Simulation summary

Task: estimate the r2SCAN meta-GGA result for ZrRh3Ge2 [P63/mmc].
Answer: current spin polarization (I_maj − I_min)/(I_maj + I_min) 0.00 %, minimum plasma frequency over all directions 2.15 eV, maximum plasma frequency over all directions 4.29 eV, ρλ product 19.9 10⁻¹⁶ Ω m², resistivity–mean free path product along the most favorable axis 15.3 10⁻¹⁶ Ω m² and worst-axis ρλ product 50.0 10⁻¹⁶ Ω m²

Q: What does r2SCAN meta-GGA give for orthorhombic AuPd₅Sn₂ [Immm]?
A: The bulk elastic modulus is 155 GPa.